Computed values

| Compound | Space group | Case | Method | Result |
|---|---|---|---|---|
| Hf2CN | R-3m | -1% biaxial strain in the (0001) plane | GGA-PBE | near-Fermi-level density of states (DOS, window half-width ≈ 0.2 eV) 0.216 states/eV per atom; Fermi-surface average of v_F 9.238 10⁵ m/s |
| trigonal tellurium | - | ε_[0001] = +2.4%, uniaxial | r²SCAN | lowest zone-centre optic mode frequency (negative when imaginary) 80.63 cm-1 |